Calculated properties

[PBEsol] In4CuAg (#97), -1% biaxial strain in the (110) plane: mean atomic volume = 20.3 Å³ per atom
[LDA] GeBiSbTe4, sheet, +1.2% biaxial strain in its plane (remark: doubtful: the gap is so narrow that the bands may be crossed or inverted): theoretical smallest direct gap = 0.420 eV
[LDA] C3Si (#156), +2.4% shear strain between [0001] and [1-100]: theoretical band-gap energy = 1.05 eV
[PET-OMat-S (machine-learned potential)] Na2O (sodium monoxide) (#224), on the lattice of Ag2O: lowest optical phonon frequency at Γ (imaginary shown as negative) = -117.4 1/cm
[PBE] Ge4SnC3 (P3m1), +1% biaxial strain in the (0001) plane: εzz (z normal to the (0001) plane) = -0.331 %
[PBE] Nb2PbSrO6 (#123), -2% uniaxial strain along [001]: average lateral strain = 0.519 %
[optB88-vdW] Si5C4Ge (P3m1) (remark: doubtful: it includes the strain energy of another functional's geometry): formation energy per atom = -0.04 eV per atom
[bond-order (force field)] ZnCdTe2 (#115): mean atomic volume = 30.6 Å³ per atom
[PBE] GaInSe2 (#23) (remark: doubtful: the gap is so narrow that the bands may be crossed or inverted): theoretical smallest direct gap = 0.059 eV
[PET-OMat-S (machine-learned potential)] PNbS4 (#8) (remark: doubtful: it includes the strain energy of another functional's geometry): formation energy per atom = -0.41 eV per atom
[PET-OMAD-S (machine-learned potential)] Li2PbNBi (#99): formation energy per atom = -0.03 eV per atom
[PBE] YNi2B2C (yttrium nickel borocarbide) (#139), -3% uniaxial strain along [001], other dimensions held: mean nearest-neighbour (NN) spacing = 1.844 Å, shortest Y nearest-neighbour distance = 2.507 Å, maximum distance from Y to its first-shell neighbors = 2.507 Å